Computed values

1. Hf5ZrC (Cm): LDA (remark: doubtful: it includes the strain energy of another functional's geometry) energy of mixing from Hf6C and Zr6C in the P-31m structure 3.053 meV/atom